First-principles data

r2SCAN run on ordered Ge0.5Si0.5O2 in No. 65, +2% biaxial strain in the (001) plane finished: lowest optical-branch frequency at the BZ center (negative for an imaginary mode) = 202.6 cm-1, average lattice thermal conductivity at room temperature = 39.80 W/(m K), directionally averaged lattice thermal conductivity at room temperature without isotope scattering = 41.24 W/(m K)
r2SCAN+D3(BJ) run on Zr4HfS3Se7 in No. 156, +3% uniaxial strain along [11-20], other dimensions held finished: lowest optical-branch frequency at the BZ center (negative for an imaginary mode) = 12.34 cm-1
HSE06+D3 run on CH3Cl in Cmc21, at 6 GPa finished: lowest optical-branch frequency at the BZ center (negative for an imaginary mode) = 121.1 cm-1
PBEsol run on Zn2Be2STe3 in No. 6 finished: lowest optical-branch frequency at the BZ center (negative for an imaginary mode) = 50.50 cm-1
PET-MAD-S 1.6 (machine-learned potential) run on NiMnTaTi in No. 216, +0.5% biaxial strain in the (001) plane finished: lowest optical-branch frequency at the BZ center (negative for an imaginary mode) = 95.75 cm-1
r2SCAN run on MoNb7Ti4 in No. 139 finished: lowest optical-branch frequency at the BZ center (negative for an imaginary mode) = -44.33 cm-1
PET-OMat-S (machine-learned potential) run on Mn8Co in No. 139, on the lattice of CoNi8 finished: lowest optical-branch frequency at the BZ center (negative for an imaginary mode) = 148.6 cm-1
SevenNet-l3i5 (machine-learned potential) run on Fe2RuZn3 in P4/mmm (remark: doubtful: it relaxed to a cell whose proportions differ from the given one's by over 8%) finished: lowest optical-branch frequency at the BZ center (negative for an imaginary mode) = 95.46 cm-1
PET-MAD-S 1.6 (machine-learned potential) run on W2N in P63/mmc, +4.5% biaxial strain in the (10-10) plane, other dimensions held finished: lowest optical-branch frequency at the BZ center (negative for an imaginary mode) = 71.34 cm-1
HSE12s run on Cu2BaSiSe2Te2 in No. 5 finished: lowest optical-branch frequency at the BZ center (negative for an imaginary mode) = 38.66 cm-1
HSE06+D3(BJ) run on Ga4TeSeS2 in No. 8, +2% biaxial strain in the (100) plane, other dimensions held finished: lowest optical-branch frequency at the BZ center (negative for an imaginary mode) = 60.21 cm-1
PET-OMat-S (machine-learned potential) run on TaRuBa2O6 in No. 225 finished: lowest optical-branch frequency at the BZ center (negative for an imaginary mode) = 118.1 cm-1